Calculated properties

Within r2SCAN meta-GGA, In₂LiAgTe₄ (Aem2) is found to have an electron effective mass of 0.12 m_0.
Al₈GaInAs₄P₆ (Pm) (+1.5% isotropic strain within the (001) plane) was studied in WC (remark: doubtful), where its electron effective mass equals 0.33 m_0.
Li2HgGeS2Se2 (Fmm2) (-2% biaxial strain in the (001) plane) was studied in DFT (PBEsol), where its electron effective mass equals 0.17 m_0.
InAl5P2As4 (P3m1) (-1.5% biaxial strain in the (0001) plane) was studied in HLE17 (remark: doubtful), where its electron effective mass equals 0.16 m_0.
wolframite-type NbInO₄ (ε_[010] = +1.5%, uniaxial) was studied in r2SCAN meta-GGA (remark: doubtful), where its electron effective mass equals 1.16 m_0.
TiInAgCu₂Se₄ (P4̄2m) was studied in HSE06 hybrid DFT, where its electron effective mass equals 0.90 m_0.
AlIn₄P₄Sb (Imm2) was studied in r2SCAN meta-GGA, where its electron effective mass equals 0.09 m_0.
Within r2SCAN meta-GGA, TiCaSeO₆ (P312) is found to have an electron effective mass of 0.74 m_0.
Li₂RbBrCl₂ (Immm) was studied in N12-SX, where its electron effective mass equals 0.41 m_0.
C₂₀H₁₆Br₂ (P1̄) (-1.6% isotropic strain within the (001) plane) was studied in r²SCAN+rVV10, where its electron effective mass equals 1.40 m_0.
alpha-PbO was studied in SG4, where its electron effective mass equals 0.31 m_0.
Within LAK, Zn4InAlO7 (P63/mmc) is found to have an electron effective mass of 0.28 m_0.
Within r2SCAN meta-GGA, In₄Rb₄As₃P (P1) is found to have an electron effective mass of 0.22 m_0.
Within DFT (PBEsol), Zn₃HgBeS₅ (Imm2) is found to have an electron effective mass of 0.19 m_0.
Within TASK, Mg₆Cd₂S₅Te₃ (P3m1) (+0.5% isotropic strain within the (0001) plane) is found to have an electron effective mass of 0.40 m_0.
Within TPSS, Pb₄MgS₄Se (R3m) is found to have an electron effective mass of 0.25 m_0.
Within HSE06+D3, C3I3N3 (R-3c) (at 4.5 GPa) is found to have an electron effective mass of 0.79 m_0.
LiH₄PCO₃ (P2₁/c) (ε_[010] = +2.4%, uniaxial) was studied in r²SCAN+D3(BJ), where its electron effective mass equals 0.61 m_0.
SrZnBiH (P3m1) was studied in DFT (PBEsol), where its electron effective mass equals 0.04 m_0.
Within SG4, NaTaO3 (Pnma) (at 3 GPa) is found to have an electron effective mass of 1.38 m_0.
Within DFT (PBEsol), YGeTaO₆ (P312) (-1% isotropic strain within the (0001) plane) is found to have an electron effective mass of 0.64 m_0.
Within SCAN+rVV10, C₁₀H₁₀Cl₂HgN₆O₂ (P1̄) (remark: doubtful) is found to have an electron effective mass of 5.55 m_0.
Experiment gives ZnSe (zincblende, F-43m) an electron mass of 0.17 m_e (300 K, density-of-states). Within MS2, ZnSe (R3m) is found to have an electron effective mass of 0.12 m_0.
AlCuMg₂Te₄ (I4̄2m) was studied in r2SCAN meta-GGA, where its electron effective mass equals 0.18 m_0.